DFT results

r²SCAN run on C_O + H near the interface of amorphous Al2O3 on amorphous In3GaZn2O8, in the amorphous In3GaZn2O8, 2.3 Å away from interface 1 (remark: one site in one model; includes a wider rearrangement of the stack; an unsure charge correction; the passivant doesn't stay bonded at the defect; its depth differs with its charge; not checked against measurements) finished: binding energy (positive if bound) relative to interstitial H 5.3 Å into the amorphous In3GaZn2O8, Fermi level at the VBM of amorphous In3GaZn2O8 = -0.65 eV, binding energy (positive if bound) relative to interstitial H 5.3 Å into the amorphous In3GaZn2O8, Fermi level at mid-gap of amorphous In3GaZn2O8 = -0.65 eV, E_b (positive if bound) vs. interstitial H 5.3 Å into amorphous In3GaZn2O8, E_F at the conduction band minimum of amorphous In3GaZn2O8 = -0.65 eV